Simulation summary

| Compound | Symmetry | System | Theory | Remark | Result |
|---|---|---|---|---|---|
| pristine W(110) | - | ordered monolayer of the thiol C11H25NS (R-SH → RS* + ½ H2, R = 11-aminoundecyl), grafting density 3.54 molecules/nm², 1 per simulation cell | optB88-vdW on rev-vdW-DF2 geometries | this kind of calculation missed its lab check; such changes were mostly too negative; noisy by about 0.05 eV | change in work function on coating -2.49 eV |
| nickel disilicide (NiSi2) | Fm-3m | Ag diffusing by the vacancy mechanism, starting pair Ag_Ni–V_Ni, lowest pair with Ag at Si's site, elemental or spontaneous-vacancy rich limits, no competing compounds | PBEsol on r2SCAN geometries | the same calculation in r2SCAN missed its lab check; an upper bound; diffusion in real samples may be far faster | activation energy of diffusion with equilibrium vacancies (Ni-rich) 4.96 eV; activation energy of diffusion with equilibrium vacancies (Si-rich) 3.61 eV |